{"formula": "CoAl(110) in contact with orthorhombic perovskite-structured LaScO3(100)", "xc": "r2SCAN+rVV10 with HSE06 band edges", "electron barrier [eV]": 2.53}
{"formula": "CaAu5/AlN(0001) interface", "xc": "r2SCAN with HSE06 band edges", "remark": "this method failed its lab check", "electron barrier [eV]": 2.43, "hole barrier [eV]": 3.18}
{"formula": "interface between amorphous Ti0.7Ta0.3O1.56N0.39 and 4H-SiC", "xc": "r2SCAN with hybrid band edges", "remark": "a learned potential made the glass; this method failed a lab check: barrier for electrons", "electron barrier [eV]": -0.499}
{"formula": "Au3In/Ga2AsSb(001) interface", "xc": "r2SCAN with HSE06 band edges", "remark": "this method failed its lab check", "electron barrier [eV]": 0.19, "hole barrier [eV]": 0.22}
{"formula": "Co2Si/InGaAs2(001) interface", "xc": "r2SCAN with HSE06 band edges", "remark": "this method failed a lab check: a barrier's change between two contacts on one III–V crystal; this method failed a lab check: a barrier's change between two nitrides or other such compounds on Si or Ge", "electron barrier [eV]": 0.01, "hole barrier [eV]": 0.51}
{"formula": "interface between amorphous B2Ca2O5 and 4H-SiC", "xc": "r2SCAN with hybrid band edges", "remark": "a learned potential made the glass; this method failed a lab check: barrier for electrons", "electron barrier [eV]": 0.968}
{"formula": "La(111) in contact with matlockite-structured LaOBr(001)", "xc": "r2SCAN+rVV10 with HSE06 band edges", "electron barrier [eV]": 0.58}
{"formula": "Pd(111) on SiO2(100) (rutile structure)", "xc": "r2SCAN+rVV10 with HSE06 band edges", "electron barrier [eV]": 2.73, "experimental value": "Pd on SiO2 (amorphous): Schottky barrier for electrons = 4.2 eV (film)"}
{"formula": "interface between amorphous Hf2Lu2O7 and GaN", "xc": "r2SCAN with hybrid band edges", "remark": "a learned potential made the glass; this method failed a lab check: barrier for electrons", "electron barrier [eV]": 1.788}
{"formula": "PtIn2/AlSb(001) interface", "xc": "r2SCAN with HSE06 band edges", "remark": "this method failed its lab check", "electron barrier [eV]": 0.58, "hole barrier [eV]": 0.99}
{"formula": "I4/mmm TiAl3(112) on Cmcm InPO4(011)", "xc": "r2SCAN+rVV10 with HSE06 band edges", "remark": "this method failed a lab check: a barrier's change between two metals on one substrate", "electron barrier [eV]": 1.36, "hole barrier [eV]": 3.17}
{"formula": "Yb3Ge5/AlN(0001) interface", "xc": "r2SCAN with HSE06 band edges", "remark": "this method failed its lab check", "electron barrier [eV]": 2.12, "hole barrier [eV]": 3.49}
{"formula": "PdSi on Si(110), with segregated Be", "xc": "r2SCAN with HSE06 band edges", "remark": "this method failed its lab check", "electron barrier [eV]": 0.61, "hole barrier [eV]": 0.51}
{"formula": "Mg(0001) in contact with B-type pentoxide-structured Ta2O5(100)", "xc": "r2SCAN+rVV10 with HSE06 band edges", "electron barrier [eV]": 0.45}
{"formula": "Er in place of Co at the interface of CoSi2(001) on Si(001), sevenfold", "case": "1.69×10¹⁴ per cm²", "xc": "r2SCAN", "remark": "another sort of site lies lower; a lone dopant may differ; an idealized interface; this method failed its lab check", "electron barrier [eV]": 0.16, "hole barrier [eV]": 0.61}
{"formula": "Pd(001) in contact with ZrO2(001) (baddeleyite type)", "xc": "r2SCAN+rVV10 with HSE06 band edges", "electron barrier [eV]": 1.83}